Simulation summary

When GeSSe (Cc) is calculated with LDA (remark: doubtful: it includes the strain energy of another functional's geometry), the energy relative to the I212121 order is 0.537 meV/atom.